Simulation summary

reaction [Co(NO₃)(H₂O)₅]²⁺ + NO₃⁻ ⇌ [Co(NO₃)₂(H₂O)₄]⁺ + H₂O in aqueous solution, ligand, in any protonation state: nitrate
functional: ωB97M-V/SMD//B3LYP-D4 with 12 explicit outer waters plus a DLPNO-CCSD(T) correction found without them
remark: the same calculation in ωB97M-V/SMD missed its lab check; the method's mean absolute error on like measurements is 2.3 log units
log10 of the binding constant at 25 °C: -0.1

elementary step CH₂CHO* + O* → CH₂CO* + OH* on Pt(111)
functional: rev-vdW-DF2
remark: not checked against measurements
reaction energy (each species adsorbed separately): -0.63 eV

H₃O⁺-promoted hydrolysis in water of the Zr-O bond in Zr(OSiH₃)₂(OH)-OSiH₃, a cluster model of zirconium silicate, hydrolytic pathway, 1 M etchant, 3 added explicit waters
functional: ωB97M-V/SMD//B3LYP-D4
remark: this method missed its lab check; the metal has fewer neighbors than in many solids, so may react far more easily than its film; the metal may hold too few waters; ωB97M-V's barriers on metals are below measured ones; forms with a further bridge, which can be much lower, were left out
Gibbs energy barrier at 25 °C (largest rise from the reactants or any minimum reached first): 46.3 kJ/mol
log10 of the Eyring rate per bond in s⁻¹ (25 °C, 1 mol/L of etchant): 4.7

amorphous gallium zinc oxide with an atomic Ga:Zn ratio of 5:1, O atom (bonded to 3 Ga; 3.78 Å from the defect) at an O vacancy (charge 0; the missing O was bonded to 3 Ga; nearest metals Ga at 1.6 Å, Ga at 1.7 Å, Ga at 2.3 Å, Ga at 3.2 Å and Ga at 3.3 Å)
functional: DFT (r2SCAN)
remark: not checked against measurements; a learned potential made the glass; includes a lasting rearrangement of the glass; with the core hole its sign may differ
initial-state O 1s binding-energy shift (relative to its element's mean in the defect-free film): 0.34 eV
initial-state O 1s binding-energy shift (relative to the same atom without the defect): -0.20 eV

anion-doped polar o-HfO₂ with 3.12% of the anion sites occupied by N and 1.56% of the O sites vacant as charge compensation, lattice-matched to the (111) plane of the polar phase at 0% biaxial strain, in its own lowest-energy orientation, Hf₃₂O₆₁N₂ supercell
functional: DFT (LDA)
remark: not checked against measurements
energy relative to the polar Pca21 film: 0.0 meV per formula unit

amorphous In-Ga oxide (In:Ga = 2:1), O atom (bonded to 2 In and 1 Ga; to 2 In and 2 Ga without the defect; 3.24 Å from the defect) at an O vacancy (charge 0; the missing O was bonded to 1 In and 2 Ga; nearest metals In at 1.8 Å, Ga at 1.8 Å, Ga at 2.7 Å, Ga at 3.0 Å and In at 3.6 Å)
functional: DFT (r2SCAN)
remark: not checked against measurements; a learned potential made the glass; the structure isn't a minimum in HSE06; it may ionize in a larger cell; with the core hole its sign may differ
initial-state O 1s binding-energy shift (relative to its element's mean in the defect-free film): 0.08 eV
initial-state O 1s binding-energy shift (relative to the same atom without the defect): -0.39 eV

reaction of adsorbed Mo(OH)Cl₄ with adsorbed H to produce adsorbed MoCl₄ and H₂O on the Mo/N-terminated (001) surface of β-Mo₂N
functional: harmonic transition-state theory on r2SCAN+rVV10//rev-vdW-DF2
remark: the same calculation in rev-vdW-DF2 missed its lab check on barriers; may include the slab's own magnetism; only an estimate, as no saddle converged
log10 of the forward rate constant in s⁻¹ (200 °C, per site at unit coverages): -5.7
log10 of the forward rate constant in s⁻¹ (300 °C, per site at unit coverages): -2.2
log10 of the forward rate constant in s⁻¹ (400 °C, per site at unit coverages): 0.2
log10 of the backward rate constant in s⁻¹ (300 °C, per site at unit coverages): 0.3

ligand-exchange pathway from WO₂Cl₂ + BBr₃ to WO₂BrCl + BBr₂Cl in the gas phase
functional: PW6B95-D3(BJ)//ωB97X-D3(BJ)
remark: not checked against measurements
reaction enthalpy at 298 K: -14.2 kJ/mol